First-principles data

Within ωB97M-V//r²SCAN+rVV10, benzotriazole adsorbed on α-cristobalite SiO2(101) with 4.9 single silanols per nm² (adsorbed without dissociation, 0.61/nm²) (remark: the same calculation in r2SCAN+rVV10 missed its lab check) is found to have an adsorption energy E_ads (negative = exothermic) of -1.08 eV.
SiH3 adsorbed on Si(100)-(2×1), with one H on each dimer atom (coverage 0.85 per nm², intact) was studied in ωB97M-V//r²SCAN+rVV10 (remark: not checked against measurements; a bond of the surface opens), where its adsorption energy E_ads (negative = exothermic) equals -0.79 eV.
Hf(NMe2)4 adsorbed on bare monoclinic HfO2(001) (adsorbed without dissociation, 0.95/nm²) was studied in ωB97M-V//r²SCAN+rVV10 (remark: not checked against measurements; partly dissociated, with a bond stretched by over 18%; the clean slab may have lower forms), where its adsorption energy E_ads (negative = exothermic) equals -5.52 eV.